Computed values

* Pd3AuCu in C2/c: EAM (force field) mean atomic volume 14.7 A^3/atom
* Ba3Zn2P4 in C2/m, In substituting for Zn, 1 in 8: vdW-DF-cx (remark: doubtful) total spin moment m$_{s}$ of the cell 0.339 μB, largest on-site spin moment 0.033 μB
* MgCd$_{2}$HgTe$_{4}$ in I$\bar{4}$2m, Ga atom occupying a Hg lattice site, 1-in-4 replacement: HSE06 hybrid DFT (remark: doubtful: it includes the strain energy of another functional's geometry) substitutional energy 0.62 eV
* AuSn$_{2}$ (001) surface in C2/c, thickness t = 4.3 Å: vdW-DF2 E$_{vac}$ − E$_{F}$ 4.41 eV
* Zr$_{3}$MoRh$_{2}$ in P$\bar{3}$m1: vdW-DF-cx density of states within about 0.4 eV of the Fermi energy 0.604 states/eV per atom
* Zr2Zn3 in Fdd2, (100) surface, 4.6 Å film: r2SCAN+SOC E$_{vac}$ − E$_{F}$ 4.22 eV
* InGa$_{4}$NAs$_{4}$ in Cm, neutral As vacancy (site 4 of 4), 30-atom host supercell, chemical potentials taken from the elemental phases: PET-OMat-S (machine-learned potential) defect formation enthalpy ΔH$_{f}$ 1.95 eV
* Sc$_{5}$Pd$_{4}$Zn (101) surface in P4/mmm, thickness t = 9.6 Å: BEEF-vdW (remark: doubtful: it includes the strain energy of another functional's geometry) surface energy γ 1.58 J/m2
* Ba$_{3}$Pd$_{7}$Ag$_{2}$ in C2/m, In atom occupying an Ag lattice site, 1-in-6 replacement: HSE06 hybrid DFT density of states within about 0.4 eV of the Fermi energy 0.222 states/eV per atom
* Li$_{2}$TlAsS$_{4}$ in I$\bar{4}$2m: DFT (PBEsol) Voigt–Reuss–Hill shear modulus 14.28 GPa, isotropic Young's modulus in the Voigt–Reuss–Hill (VRH) scheme 37.16 GPa, C$_{11}$ 61.17 GPa, C$_{12}$ 33.28 GPa, C$_{13}$ 19.30 GPa, C$_{33}$ 33.88 GPa
* MgCdS$_{2}$ (010) surface in Cm, thickness t = 10.2 Å: HSE06 hybrid DFT surface energy γ 0.51 J/m2
* double perovskite strontium aluminum tantalate, Ir atom occupying a Ta lattice site, 1-in-4 replacement: sX-LDA theoretical largest energy gap near the Fermi level 2.143 eV, theoretical HOMO-LUMO gap 1.364 eV, total spin moment m$_{s}$ of the cell 2 μB, largest on-site spin moment 1.309 μB
* GeTiTe$_{3}$ in R$\bar{3}$, 2D form, 1L nanosheet: rVV10+SOC density of states within about 0.2 eV of the Fermi energy 0.641 states/eV per atom, largest on-site spin moment 0.310 μB, maximum on-site orbital magnetic moment (absolute value) 0.016 μB
* WCr$_{8}$ (110) surface in I4/mmm, thickness t = 6.1 Å: r2SCAN meta-GGA nearest-neighbor distance averaged over all atoms 2.432 Å, film thickness measured between the outermost atomic centers 4.087 Å, min. internuclear distance 2.391 Å
* delafossite ScCuO$_{2}$ in R$\bar{3}$m, Sr atom occupying a Sc lattice site, 1-in-7 replacement: r2SCAN meta-GGA a-axis length 3.284 Å, unit-cell parameter c 17.09 Å, average distance from the impurity site to the 6 nearest atoms 2.421 Å, ΔV$_{atom}$/V$_{atom}$ 4.662 %
* Ge$_{6}$Si$_{5}$C in Pm, neutral Si vacancy (site 1 of 5), 72-atom host supercell, chemical potentials taken from the elemental phases: DFT (PBEsol) (remark: doubtful: a label or description may not fit the structure that was computed) defect formation enthalpy ΔH$_{f}$ 1.69 eV